- CuAlGe2As4 (space group No. 121): r2SCAN heat of formation -0.2 eV per atom
- Ba2Ru3In (space group No. 166): r2SCAN heat of formation 0.3 eV per atom